Computed values

1. amorphous InGaZnO4 with a low mass density of 5.53 g cm⁻³, O atom (bonded to 1 In, 1 Ga and 2 Zn at 1.91 to 2.09 Å), defect-free, quenched sample 4: r2SCAN with semicore states (remark: such values missed their lab check; a learned potential made the glass) oxygen-17 quadrupolar coupling C_Q 2.37 MHz